tetragonal Lu2IrPt (space group P4/mmm) / r2SCAN meta-GGA / density: 15.98 g/cm³ / energy above competing phases: 23 meV/atom / cohesive energy: 6.54 eV/atom / states at Fermi level: 0.47 per eV per atom
monoclinic ScTaSe2S2 (space group C2/m) / vdW-DF3-opt2 / formation energy: -1.3 eV per atom
CsPd5CdS2 (space group P4/mmm) / DFT (PBEsol) / net magnetic moment: 0.0 μB per atom
cubic beryllium phosphorus nitride (space group Fd-3m) / HSE06 hybrid DFT / theoretical band gap: 5.1 eV